DFT results

According to DFT (r2SCAN), the nickel gallium chromium selenide NiGaCr$_4$Se$_8$ (space group #216) has a CBM effective mass of 0.73 m0.